Calculated properties

Sr2PdPt3Al4 (space group P-4m2) was studied in DFT (r2SCAN), where its resistivity–mean free path product along the worst axis equals 31.8 ×10⁻¹⁶ Ω m².

orthorhombic HoSeF (space group Pnma, #62) was studied in r2SCAN shifted to the HSE06 gap (remark: 4f levels left out), where its direct-transition absorption onset at α = 1 × 10⁴ cm⁻¹ equals 4.31 eV, its computed excess of the optical onset over the energy gap equals 0.51 eV, its direct-transition absorption onset at α = 10 × 10⁴ cm⁻¹ equals 4.45 eV, its optical absorption coefficient for vertical transitions at a wavelength of 589 nm equals 0.00 per μm and its ideal PCE at 0.5 μm absorber thickness (direct transitions only) equals 0.0 %.

Within DFT (r2SCAN), BaZn2 (space group C2/m) is found to have a cell volume per atom of 28.2 Å³ per atom.

Within DFT (r2SCAN), tetragonal Rh4CaSr2Sb3 (space group P-4m2, #115) is found to have a shear modulus of 29.8 GPa, a tensile modulus of 80.6 GPa, a ν of 0.35, a mass density of 7.37 g/cm3, a K of 91.4 GPa and a universal anisotropic index of 0.17.

tetragonal PtBa2 (space group P4_2/mnm, #136) was studied in DFT (r2SCAN), where its formation energy equals -0.72 eV per atom.

Within r2SCAN+U, monoclinic Ir2FeSr6O12 (space group C2/m, #12) is found to have an elastic stiffness constant C11 of 228 GPa, an elastic stiffness constant C12 of 112 GPa, an elastic stiffness constant C13 of 80.6 GPa, an elastic stiffness constant C22 of 226 GPa, an elastic stiffness constant C23 of 82.1 GPa and an elastic stiffness constant C33 of 250 GPa.

Within DFT (r2SCAN), ScCo2Ga3 (space group Cmcm) is found to have a resistivity–mean free path product along the worst axis of 21.1 ×10⁻¹⁶ Ω m².

Within DFT (r2SCAN), tetragonal Ga4Ir3RhY2 (space group P-4m2, #115) is found to have a lightness in the CIE L*a*b* color space of 79, an a* (CIELAB colour) of 2, a CIELAB yellow-blue coordinate b* of -1 and a C*ab of 2.

Within DFT (r2SCAN), orthorhombic ScAuSrSe3 (space group Pnma, #62) is found to have a cell volume per atom of 24.1 Å³ per atom.

Within r2SCAN+rVV10, tetragonal K5Se3 (space group I4/m, #87) is found to have a first-neighbor distance r(Se–Se) of 2.43 Å, a first-neighbor distance r(K–K) of 3.00 Å and a K–Se nearest-neighbor distance of 3.19 Å.

Within DFT (r2SCAN), ZrMnRuRh (space group F-43m) is found to have a shear modulus of 72.0 GPa, a tensile modulus of 191 GPa, a ν of 0.33, a mass density of 9.27 g/cm3, a K of 183 GPa and a universal anisotropic index of 0.02.

Within DFT (r2SCAN), RbCu3O2 (space group P-3m1) is found to have a n(Rb 4p) per atom summed over filled states of 6.0, a rubidium 4p band centre (filled states only, valence band top at zero) of -11.44 eV, a n(Cu 3d) per atom summed over filled states of 9.6, a copper 3d band centre (filled states only, valence band top at zero) of -2.39 eV, a n(O 2p) per atom summed over filled states of 5.1 and an oxygen 2p band centre (filled states only, valence band top at zero) of -4.82 eV.